{"compound": "film of Nb3Te (110) on polar orthorhombic ZrO2 (110)", "method": "r²SCAN+rVV10 with HSE06 band edges", "remark": "this method failed a lab check: a barrier's change between two metals on one substrate", "electron barrier [eV]": 1.21, "hole barrier [eV]": 4.29}